DFT results

HfZrP2I2 (Pm) by LDA → energy of mixing from ZrPI and HfPI in the P3m1 structure 0.182 meV/atom
rhombohedral Nb₂WMo₂ (R3̄m, no. 166), (0001) surface plane, 13.8-Å-thick slab by r²SCAN → work function 3.83 eV
zinc-blende SnC (F-43m) by HSE06@PBE → calculated band gap 1.47 eV
orthorhombic Ti₂HfCN₂ (Imm2, no. 44), (010) surface plane, 8.7-Å-thick slab by PBEsol → density of states within about 0.2 eV of the Fermi level 0.301 states/eV per atom
orthorhombic TlI, two-dimensional (2D) nanosheet, 1L by HSE06@PBE → ionization potential 5.61 eV [experiment: TlI (Cmcm): ionisation energy = 5.6 eV (photoelectric emission)]
OsPtO4 (Cmmm), (010) surface, 12.9 Å film by PBE → surface energy 0.80 J/m²
orthorhombic TiMo₃N₂ (Imm2, no. 44), (010) surface plane, 6.3-Å-thick slab by MACE-MPA-0 (machine-learned potential) → surface energy 2.04 J/m²
HfTaS2Se2 (Pm) by PBE+D3(BJ) → lattice constant a 5.931 Å, lattice constant b 3.501 Å, lattice constant c 6.089 Å
tetragonal CdTeMoO₆ (P4̄2₁m, no. 113), Al substitutional on Cd (Al_Cd), substituted fraction x = 1/4 by PBE+D3(BJ) (remark: doubtful) → net spin moment of the cell 0.398 μB, largest spin moment on one atom 0.061 μB
hexagonal SnMoS₄ (P6̄m2, no. 187), neutral Sn self-interstitial (Snᵢ), supercell size: 24 atoms, reference: pure elements by LDA → formation energy 1.04 eV
orthorhombic InGaAlSb₃ (Imm2, no. 44), (100) surface plane, 4.4-Å-thick slab by PBEsol → surface energy 0.45 J/m²
orthorhombic Mg₃AlBS₆ (Pmn2₁, no. 31) by PBE → formation energy -1.09 eV per atom